Simulation summary

With one-shot HSE06 on r²SCAN+rVV10 orbitals and geometries, we obtain for a free-standing (100) film of 6 cation layers cut from non-polar orthorhombic (Pbcn) HfO2 (indexed on a 4.9 × 5.7 × 5.2 Å cell, with 1 × (O replaced by NH) on each face per 30 Å² cell) (remark: not checked against measurements; sensitive to the arrangement of H; the k-mesh can miss a band edge) an average bulk-based EA of the two surfaces of 1.07 eV. Calculations on a substrate-free ZrO2 film 5 cation layers thick, cut parallel to the (-111) plane of the monoclinic P21/c crystal (clean surface) with r²SCAN+rVV10 (remark: not checked against measurements; the k-mesh can miss a band edge) yield an average bulk-based EA of the two surfaces of 3.01 eV.